Calculated properties

Crystal, System, Method, Remark, Result
heavily doped ZnSe (F-43m) with 1.56% substitution of Se by I ([I] = 3.4×10²⁰ cm⁻³), "periodic charge-neutral doping, pristine r2SCAN lattice constants", r²SCAN, not checked against measurements, "change in Fermi level penetration into the conduction band caused by the spin–orbit interaction (undoped host, rigid-band model, matched electron concentration) 0.003 eV"
heavily doped ZnTe (F-43m) with 3.12% substitution of Zn by Na ([Na] = 5.6×10²⁰ cm⁻³), "r2SCAN+rVV10-optimized lattice of the undoped material, ordered uncharged dopants", r²SCAN, not checked against measurements, change in the Fermi level's distance below the VBM on including SOC (rigid bands of the undoped host holding as many holes) 0.132 eV
2H-WS2 (P63/mmc) with V on 3.12% of the W sites (5.7×10²⁰ cm⁻³), "bulk layered crystal, periodic array of neutral dopants, at the undoped r2SCAN+rVV10 lattice", r2SCAN on r2SCAN+rVV10 geometries, not checked against measurements, change in the Fermi level's distance below the VBM on including SOC (rigid bands of the undoped host holding as many holes) -0.001 eV
cubic SrTiO3 (Pm-3m) containing 2.1×10²¹ cm⁻³ substitutional Nb on Ti sites (12.5% site fraction), "periodic charge-neutral doping, pristine r2SCAN lattice constants", r²SCAN, not checked against measurements; forms that distort the whole host were lower, "change in Fermi level penetration into the conduction band caused by the spin–orbit interaction (undoped host, rigid-band model, matched electron concentration) 0.010 eV"
Cl-doped α-Ga2O3 (R-3c) with 4.17% of the O sites substituted (2.6×10²¹ cm⁻³), "periodic charge-neutral doping, pristine r2SCAN lattice constants", r²SCAN, not checked against measurements, "change in Fermi level penetration into the conduction band caused by the spin–orbit interaction (undoped host, rigid-band model, matched electron concentration) 0.000 eV"
heavily doped BP (F-43m) with 1.56% substitution of B by Sn ([Sn] = 6.7×10²⁰ cm⁻³), "periodic charge-neutral doping, pristine r2SCAN lattice constants", r²SCAN, not checked against measurements, "change in Fermi level penetration into the conduction band caused by the spin–orbit interaction (undoped host, rigid-band model, matched electron concentration) 0.000 eV"
GaAlAs2 (P-4m2) with Cd on 12.5% of the Al sites (1.4×10²¹ cm⁻³), "ordered alloy, periodic array of neutral dopants, at the undoped r2SCAN lattice", r²SCAN, not checked against measurements, change in the Fermi level's distance below the VBM on including SOC (rigid bands of the undoped host holding as many holes) 0.094 eV
heavily doped AlSb (F-43m) with 1.56% substitution of Sb by Si ([Si] = 2.7×10²⁰ cm⁻³), "r2SCAN+rVV10-optimized lattice of the undoped material, ordered uncharged dopants", r²SCAN, not checked against measurements, change in the Fermi level's distance below the VBM on including SOC (rigid bands of the undoped host holding as many holes) 0.101 eV
γ-InSe (R3m) doped with P on 2% of the Se sites (3.4×10²⁰ cm⁻³), "bulk layered crystal, periodic array of neutral dopants, site beside 3 In (in its layer's lower half, along z), at the undoped r2SCAN+rVV10 lattice, site symmetry 3m", r2SCAN on r2SCAN+rVV10 geometries, "not checked against measurements; another form is close in energy, and other methods may prefer it", change in the Fermi level's distance below the VBM on including SOC (rigid bands of the undoped host holding as many holes) 0.012 eV
Zn2SnO4 (P4122) with Si on 3.12% of the Zn sites (7.7×10²⁰ cm⁻³), "periodic array of neutral dopants, site beside 4 O, at the undoped r2SCAN lattice, site symmetry 2", r²SCAN, "not checked against measurements; another form is close in energy, and other methods may prefer it", "change in Fermi level penetration into the conduction band caused by the spin–orbit interaction (undoped host, rigid-band model, matched electron concentration) 0.000 eV"
P6₃mc phase of ZnO with 1.39% of its zinc atoms replaced by phosphorus (5.9×10²⁰ cm⁻³), "neutral impurities periodically arranged on sites of 3m symmetry, cell dimensions from r2SCAN for the undoped crystal", r²SCAN, not checked against measurements, "change in Fermi level penetration into the conduction band caused by the spin–orbit interaction (undoped host, rigid-band model, matched electron concentration) 0.000 eV"
GaAlAs2 (P-4m2) with Zn on 6.25% of the Ga sites (6.8×10²⁰ cm⁻³), "ordered alloy, periodic array of neutral dopants, at the undoped r2SCAN lattice", r²SCAN, not checked against measurements, change in the Fermi level's distance below the VBM on including SOC (rigid bands of the undoped host holding as many holes) 0.087 eV